Lu₂Co(SeO₄)₂(TeO₃)₂ (P1̄, No. 2) by r2SCAN+U → bulk elastic modulus 45 GPa
HfVO₄F (P4/n, No. 85) by r2SCAN+rVV10 → bulk elastic modulus 46 GPa
Pd₂CuAg (Fm3̄m, No. 225) by r2SCAN → bulk elastic modulus 151 GPa
Zr₅Pb₃O (P6₃/mcm, No. 193) by PBEsol → bulk elastic modulus 123 GPa
Ti4Al2Bi (P4/nmm) by r2SCAN → bulk elastic modulus 103 GPa
copper(I) nitrate (R3̄c, No. 167) by r2SCAN → bulk elastic modulus 78 GPa
TaGeAs (C2/m, No. 12) by r2SCAN → bulk elastic modulus 126 GPa
EuSbO₄ (P2₁/c, No. 14) by r2SCAN → bulk elastic modulus 153 GPa
Ta₃Co₂Ga₂ (I4/mmm, No. 139) by r2SCAN → bulk elastic modulus 170 GPa
MgAl₂Te₂S₂ (R3̄m, No. 166) by r2SCAN+rVV10 → bulk elastic modulus 32 GPa
LiAsTeO₆ (R3, No. 146) by r2SCAN → bulk elastic modulus 151 GPa
ordered Mg₀.₂₅Hg₀.₇₅S (P4̄3m, No. 215) by r2SCAN+rVV10 → bulk elastic modulus 61 GPa